First-principles data

compound  case  theory  remark  lowest-formation-energy charge state with the Fermi level at the valence band edge of amorphous HfO$_{2}$ [e]  stable charge state with the Fermi level at the conduction band minimum of a-HfO$_{2}$ [e]
O vacancy with 2 N in place of 2 O beside it near the interface of amorphous HfO$_{2}$ on amorphous SiO$_{2}$  d$_{int}$ = 1.2 Å (in a-HfO$_{2}$, from interface #1)  HISS  one site in one model; shallow levels aren't counted; involves a charge at which two N have bonded as N2 or its anion; the defect moves or rebonds away from this site; a nearby site is lower; a lower state of another sort isn't counted  6  -2
O vacancy in the vicinity of the a-Al$_{2}$O$_{3}$/a-HfO$_{2}$ interface  d$_{int}$ = 5.5 Å (in a-HfO$_{2}$, from interface #1)  TASK  one site in one model; shallow levels aren't counted; a lower structure may be missing  2  0.00